DFT results

[GGA-PBEsol] β-Co: ⟨d_NN⟩ = 2.451 Å, cell parameter a = 3.466 Å, mean distance d_avg of the 12 nearest atoms from the Co site = 2.451 Å; vs experiment: a = 3.561 Å (cubic)
[GGA-PBEsol] LuVAg in Fmm2, on the lattice of LuVCd: ⟨d_NN⟩ = 2.897 Å, mean distance d_avg of the 14 nearest atoms from the Ag site = 3.173 Å
[r²SCAN] tetragonal PbSrNb2O6 in P4/mmm, +2.4% biaxial strain in the (001) plane, other dimensions held: ⟨d_NN⟩ = 2.216 Å, minimum first-shell coordination distance d_min of Pb = 2.927 Å, largest Pb–ligand distance in the first coordination shell = 2.928 Å
[GGA-PBEsol] monoclinic HfNb2MoN4 in P2/m, +3% biaxial strain in the (001) plane, other dimensions held: ⟨d_NN⟩ = 2.246 Å, minimum first-shell coordination distance d_min of Nb = 2.247 Å, largest Nb–ligand distance in the first coordination shell = 2.263 Å
[r²SCAN] CdTeMoO6, atomically thin sheet, -3% uniaxial strain in its plane, at right angles to a shortest lattice vector: ⟨d_NN⟩ = 1.862 Å, z_max − z_min of the atomic positions = 7.899 Å, minimum first-shell coordination distance d_min of O = 1.709 Å, largest O–ligand distance in the first coordination shell = 1.887 Å, in-plane strain perpendicular to the loading direction = 2.087 %
[GGA-PBEsol] In4P3As in Cm, +1% biaxial strain in the (010) plane, other dimensions held: ⟨d_NN⟩ = 2.572 Å, minimum first-shell coordination distance d_min of In = 2.557 Å, largest In–ligand distance in the first coordination shell = 2.647 Å
[r²SCAN] trigonal Ga3N2P in P3m1, +2.4% biaxial strain in the (0001) plane, other dimensions held: ⟨d_NN⟩ = 2.042 Å, minimum first-shell coordination distance d_min of N = 1.953 Å, largest N–ligand distance in the first coordination shell = 2.094 Å
[GGA-PBEsol] TaSe2, atomically thin sheet: ⟨d_NN⟩ = 2.587 Å, z_max − z_min of the atomic positions = 3.339 Å, cell parameter a = 3.423 Å, mean distance d_avg of the 6 nearest atoms from the Ta site = 2.587 Å
[GGA-PBE] In2AuAlSb4 in P-4m2, on the lattice of In2GaAlSb4: ⟨d_NN⟩ = 2.750 Å, mean distance d_avg of the 4 nearest atoms from the Au site = 2.705 Å
[GGA-PBEsol] rhombohedral NiO in R-3m, +3% biaxial strain in the (0001) plane, other dimensions held: ⟨d_NN⟩ = 2.103 Å, minimum first-shell coordination distance d_min of Ni = 2.103 Å, largest Ni–ligand distance in the first coordination shell = 2.103 Å
[GGA-PBE] orthorhombic SrHgPBr in Pmm2, +2% uniaxial strain along [001], other dimensions held: ⟨d_NN⟩ = 2.809 Å, minimum first-shell coordination distance d_min of Sr = 3.074 Å, largest Sr–ligand distance in the first coordination shell = 3.267 Å
[GGA-PBE] B27 TiSi, +3.6% shear strain between [010] and [100]: ⟨d_NN⟩ = 2.466 Å, minimum first-shell coordination distance d_min of Ti = 2.538 Å, largest Ti–ligand distance in the first coordination shell = 2.768 Å
[GGA-PBEsol] tetragonal ScBiO2S in I4mm, on the lattice of ScBiO2Se: ⟨d_NN⟩ = 2.355 Å, mean distance d_avg of the 12 nearest atoms from the S site = 3.223 Å
[GGA-PBEsol] cubic RuGa in Pm-3m, on the lattice of RuSi: ⟨d_NN⟩ = 2.521 Å, mean distance d_avg of the 8 nearest atoms from the Ga site = 2.521 Å
[GGA-PBEsol] orthorhombic FeCoPtNi in Pmmm, +3% shear strain between [010] and [100]: ⟨d_NN⟩ = 2.510 Å, minimum first-shell coordination distance d_min of Pt = 2.510 Å, largest Pt–ligand distance in the first coordination shell = 2.586 Å
[GGA-PBE] In2O3 in Pbca, +3% biaxial strain in the (001) plane, other dimensions held: ⟨d_NN⟩ = 2.194 Å, minimum first-shell coordination distance d_min of O = 2.180 Å, largest O–ligand distance in the first coordination shell = 2.402 Å
[GGA-PBEsol] trigonal ordered Mg0.125Zn0.875O in P3m1, -3% biaxial strain in the (0001) plane, other dimensions held: ⟨d_NN⟩ = 1.934 Å, minimum first-shell coordination distance d_min of Mg = 1.917 Å, largest Mg–ligand distance in the first coordination shell = 1.935 Å
[GGA-PBEsol] orthorhombic TiPtSi in Pnma, +3% biaxial strain in the (001) plane, other dimensions held: ⟨d_NN⟩ = 2.497 Å, minimum first-shell coordination distance d_min of Ti = 2.661 Å, largest Ti–ligand distance in the first coordination shell = 3.422 Å
[GGA-PBE] monoclinic Ag2CO3, +2.4% shear strain between [100] and [010]: ⟨d_NN⟩ = 1.604 Å, minimum first-shell coordination distance d_min of O = 1.295 Å, largest O–ligand distance in the first coordination shell = 1.313 Å
[r²SCAN] monoclinic SiCO4 in P2_1, +2.4% biaxial strain in the (010) plane, other dimensions held: ⟨d_NN⟩ = 1.416 Å, minimum first-shell coordination distance d_min of C = 1.365 Å, largest C–ligand distance in the first coordination shell = 1.392 Å
[GGA-PBE] Hf2Ge in I4/mcm, +2% biaxial strain in the (001) plane, other dimensions held: ⟨d_NN⟩ = 2.810 Å, minimum first-shell coordination distance d_min of Hf = 2.884 Å, largest Hf–ligand distance in the first coordination shell = 3.618 Å
[GGA-PBEsol] quartz-type AlAsO4, +4.5% biaxial strain in the (0001) plane, other dimensions held: ⟨d_NN⟩ = 1.707 Å, minimum first-shell coordination distance d_min of Al = 1.762 Å, largest Al–ligand distance in the first coordination shell = 1.762 Å
[GGA-PBE] cubic SnS in Fm-3m, on the lattice of SnSe: ⟨d_NN⟩ = 3.026 Å, mean distance d_avg of the 6 nearest atoms from the S site = 3.026 Å
[r²SCAN] cubic CuIn2 in Fm-3m, on the lattice of AuIn2: ⟨d_NN⟩ = 2.845 Å, mean distance d_avg of the 8 nearest atoms from the Cu site = 2.845 Å